Calculated properties

## HfTa2O7 (Pnna)
r²SCAN+rVV10 results
net magnetization: 0.00 Bohr magnetons per atom

## Li3HTeO5 (P-1)
r2SCAN meta-GGA results
shear modulus G: 37 GPa
Young's modulus: 92 GPa